Simulation summary

Crystal  Symmetry  Case  Theory  Remark  Result
an O vacancy near the interface of amorphous Al2O3 on amorphous InGaZnO4  -  6.4 Å into the amorphous InGaZnO4 from interface 1, at a site bonded to 2 In + 2 Zn  TASK  one site in one model; a metastable level in HSE06; the glass itself may hold the carrier; the same calculation in HSE06 missed its lab check  transition level above valence band of amorphous InGaZnO4 (+1/0) 1.68 eV
organosilicate glass (SiCOH) with one methyl group to each Si (modelled as Si22C22O33H66)  -  reaction Si-O + H2O → Si-OH + H-O of one molecule with one Si-O bond, at one 1.62 Å bond picked for a low transition state, with the attacked Si bonded to 3 O and 1 C, and the leaving O to 2 Si at an angle of 152° to the bond  PBE0-D3(BJ) on r2SCAN+rVV10 geometries  the glass is a bond-switching model  computed gap of the cell at Γ (before the molecule comes) 7.65 eV; computed gap of the cell at Γ (with the molecule beside it, before it reacts) 7.64 eV; computed gap of the cell at Γ (at the transition state) 7.56 eV; computed gap of the cell at Γ (in the product) 7.70 eV
MoO2Cl adsorbed on O-precovered Mo(110) with 8.0 O atoms per nm²  -  supercell area of 1.12 nm²  RPBE//rev-vdW-DF2  the same calculation in rev-vdW-DF2 missed its lab check on clean surfaces; the layer rearranges into a higher form than its reference, and a lower one may exist  adsorption energy (negative if bound) -2.55 eV
low-density amorphous structure of InGaZnO4 at 5.24 grams per cubic centimetre  -  O atom (bonded to 1 In and 3 Zn; 3.15 Å from the defect) at interstitial H (charge -1; as a hydroxyl; nearest metals Zn at 2.4 Å, Ga at 2.6 Å, In at 2.6 Å, In at 2.7 Å and Ga at 2.9 Å)  r²SCAN  not checked against measurements; a learned potential made the glass; metals trap two of the electrons, and in HSE06 such forms are almost never as stable as charge +1; without the cell's charged background, about 0.2 eV higher per unit of positive charge; with the core hole its sign may differ  initial-state O 1s binding-energy shift (relative to its element's mean in the defect-free film) 0.00 eV; initial-state O 1s binding-energy shift (relative to the same atom without the defect) 0.30 eV
amorphous Al2SiO5  -  reaction Al-O + H2O → Al-OH + H-O of one molecule with one Al-O bond, at one 1.92 Å bond picked for a low transition state, with the attacked Al bonded to 5 O, and the leaving O to 3 Al at angles of 124° and 127° to the bond, before the molecule comes  r2SCAN+rVV10  a learned potential made the glass  Bader charge of the attacked Al 2.51 e; Bader charge of the leaving O -1.66 e
boron carbide (B4C)  Cm  fluorine substituting for carbon (F_{C}), substitutional 2a site bonded to 4 B, mean bond length at the site 1.56 Å, atoms exchanged with the pure elemental phases  r2SCAN with HSE06 band edges  not checked against measurements  formation energy with Fermi level in mid gap 1.25 eV; most stable charge with Fermi level in mid gap -1 e
N-adsorbed NiAl(110) (θ = 13.0 N/nm², initially adsorbate-free surface)  -  reaction NH3(g) → N(surface) + 3/2 H2(g), 0.92 nm² supercell  RPBE//r2SCAN+rVV10  r2SCAN+rVV10 missed its lab check; a rebuilt layer, which a real surface needn't reach  mean reaction energy (from zero up to this coverage) 0.77 eV
m-zirconium oxide  -  arsenic substituting for zirconium (As_{Zr}), charge -2, spin 1/2, about C1 symmetry, nucleus: O with 3 Zr at 2.06 to 2.17 Å, 3.34 Å from the atom with the most spin  PBEsol on HSE06 geometries  this charge is never the stable one  isotropic ¹⁷O hyperfine coupling a -8.95 MHz; axial ¹⁷O hyperfine coupling b (A∥ = a + 2b) -2.66 MHz; net spin on the atom (in its Voronoi cell) 0.035 electrons
one Rh atom on free-standing single-layer 1H-MoS2 with 2 S vacancies at nearest separation across the two faces, at +2% (tensile) biaxial strain  -  -  r2SCAN+rVV10  this method missed its lab check  binding energy (at its deepest site, against the free atom, positive if bound) 4.81 eV; energy relative to the free atom (at the transition state for passing through) -3.38 eV; energy relative to bulk Rh (at its deepest site) 0.97 eV; energy relative to bulk Rh (at the transition state for passing through) 2.41 eV; energy relative to an adatom on the pristine sheet (at its deepest site) -1.72 eV; energy relative to an adatom on the pristine sheet (at the transition state for passing through) -0.29 eV
Si0.5Ge0.5(100)-(2×1), with one H on each dimer atom  -  N atom (in C5H9N2, which has no bond to the surface; bonded to 3 C; one of 2 alike) of reacted 1,3-dimethylimidazol-2-ylidene (turned into C5H9N2 (with H from the slab, with no bond to the surface)), coverage 0.82 per nm²  HSE06 ΔSCF on r2SCAN+rVV10 geometries  not checked against measurements; one random arrangement of the alloy; other products may be lower; a charge-transfer final state, so the main line may lie higher  core-level N 1s binding-energy shift (relative to N bonded to 3 C in gaseous IMe) -1.00 eV
amorphous In-Ga-Zn oxide (In:Ga:Zn = 2:2:1)  -  O atom (bonded to 3 In and 1 Ga at 1.93 to 2.35 Å), defect-free, quenched sample 8  LAK on r2SCAN geometries  such values missed their lab check; a learned potential made the glass  quadrupole coupling C_Q of ¹⁷O 2.57 MHz
an extra Mg atom in amorphous Ta50N32O18  -  relaxed from the largest voids, mean over sites  PBEsol on r2SCAN geometries  the same calculation in r2SCAN missed its lab check; a learned potential made the glass; some hops don't start from their lowest state; a lower path may be missing; the glass settled further at some sites; single hops understate the barrier to diffusion  barrier of the easiest single hop 1.35 eV; solution energy at the easiest hop's saddle (against bulk Mg) 0.05 eV